| Formula | Space group | Theory | Result |
|---|---|---|---|
| Gd8O8Br3 | C2/m, no. 12 | r2SCAN+rVV10 | E_compound − E_competing phases 52 meV per atom; cohesive energy 6.37 eV per atom |
| K2Cu2Cd(CN)6 | C2/m, no. 12 | r²SCAN | E_compound − E_competing phases 269 meV per atom |
| Cs3Co2(ClO4)Cl6 | Cmm2, no. 35 | r2SCAN+U+rVV10 | E_compound − E_competing phases 25 meV per atom |
| Na3MoRh2As3 | P21/m | r²SCAN | E_compound − E_competing phases 3 meV per atom; density of states at the Fermi level 0.30 per eV per atom |
| lutetium vanadium antimonide Lu6VSb2 | P-62m, no. 189 | r²SCAN | E_compound − E_competing phases -8 meV per atom; density of states at the Fermi level 0.43 per eV per atom |
| BaSrCaP2 | P3m1 | r2SCANh | E_compound − E_competing phases 17 meV per atom |
| magnesium cadmium arsenide Mg2CdAs2 | Cm, no. 8 | r2SCAN+rVV10 | E_compound − E_competing phases 39 meV per atom; cohesive energy 2.75 eV per atom |
| copper manganese fluoride CuMn2F6 | C2/m, no. 12 | r²SCAN | E_compound − E_competing phases 54 meV per atom |
| La2ICl2 | C2/m | r2SCAN+rVV10 | E_compound − E_competing phases 38 meV per atom |
| rubidium cobalt oxide Rb2CoO3 | C2/m, no. 12 | r2SCAN+rVV10 | E_compound − E_competing phases 29 meV per atom |
| Pd2S3Cl | C2/m | r2SCAN+rVV10 | E_compound − E_competing phases 26 meV per atom |
| Mn3Si4O12 | P4/nbm, no. 125 | r2SCAN+U+rVV10 | E_compound − E_competing phases 50 meV per atom |
| potassium magnesium indium arsenide KMgInAs2 | I-4m2, no. 119 | HSEsol | E_compound − E_competing phases 18 meV per atom |
| RhTeI | P63mc, no. 186 | r2SCAN+rVV10 | E_compound − E_competing phases 23 meV per atom |
| lithium rhodium selenide LiRhSe2 | R3m, no. 160 | r²SCAN | E_compound − E_competing phases 39 meV per atom |
| Zr2Ir2Sn | P4/mbm | r²SCAN | E_compound − E_competing phases 62 meV per atom |